Calculated properties

When K2SeBr6 (space group Fm-3m) (+1% uniaxial strain along [110], other dimensions held) is calculated with rSCAN (remark: doubtful), the average electron effective mass is 0.36 m₀.
When Ca2InTe5Y (space group P21) is calculated with GGA-PBE, the average electron effective mass is 0.29 m₀.
We ran r2SCAN+rVV10 on H2Li2OS (space group Pm) and found that its average electron effective mass is 0.75 m₀.
When Sc2GaAlO6 (space group Cm) (on the lattice of In2GaAlO6) is calculated with vdW-DF-cx, the average electron effective mass is 0.43 m₀.
We ran GGA-PBE on BrMg2P (space group R3m) and found that its average electron effective mass is 0.19 m₀.
When In2N4ScY (space group Pmm2) (-0.8% [100] uniaxial strain) is calculated with GGA-PBE, the average electron effective mass is 0.21 m₀.
When W2SSe3 (space group C2/m) is calculated with GFN1-xTB (tight binding) (remark: doubtful), the average electron effective mass is 0.61 m₀.
We ran GGA-PBEsol on Sn2ZrSiO6 (space group Amm2) and found that its average electron effective mass is 0.31 m₀.
When BiLiO6Te (space group Imma) (+1% (001) biaxial strain) is calculated with r²SCAN, the average electron effective mass is 0.37 m₀.
When AlAsO4 (space group P3121) is calculated with r²SCAN, the average electron effective mass is 0.50 m₀.
When GeS2Sn (space group Pmn21) is calculated with LDA (remark: doubtful: the k-points may have missed a band edge, or a crossing of bands), the average electron effective mass is 0.24 m₀.
We ran GGA-PBE on zircon-type BNbO4 (+4.5% shear, axes [110] and [001]) (remark: doubtful) and found that its average electron effective mass is 7.62 m₀.
We ran PBE+D3(BJ) on B1 BrRb and found that its average electron effective mass is 0.37 m₀.
We ran SCAN on HfZr2TiO8 (space group P-42m) (+1.5% biaxial strain in the (001) plane) and found that its average electron effective mass is 2.20 m₀.
When Ca3SnCl8 (space group P3m1) is calculated with LDA, the average electron effective mass is 0.60 m₀.
When OSeTlY (space group Pmm2) (-0.8% (010) biaxial strain) is calculated with GGA-PBE, the average electron effective mass is 0.43 m₀.
When O2SrZn (space group Pnma) is calculated with r2SCAN+D4, the average electron effective mass is 0.34 m₀.
We ran r²SCAN on BiBr12Cs4Nb (space group R-3m) (remark: doubtful) and found that its average electron effective mass is 3.27 m₀.
We ran LDA on AlGa5P6 (space group P3m1) (-1% [1-100] uniaxial strain) and found that its average electron effective mass is 0.31 m₀.
When Al2GaIn5N8 (space group Cm) (-3.6% (001) biaxial strain) is calculated with LAK, the average electron effective mass is 0.17 m₀.
When Ba2ZrTiO6 (space group P4/mmm) (+2% biaxial strain in the (110) plane) is calculated with GLLB-SC, the average electron effective mass is 0.91 m₀.
When YScAlN3 (space group Imm2) is calculated with r²SCAN (remark: doubtful), the average electron effective mass is 0.32 m₀.
When C2Na2Pd (space group P-3m1) (under 5 GPa) is calculated with optB88-vdW, the average electron effective mass is 0.20 m₀.
When NbO4Sc (space group P-4m2) is calculated with WC (remark: doubtful), the average electron effective mass is 0.62 m₀.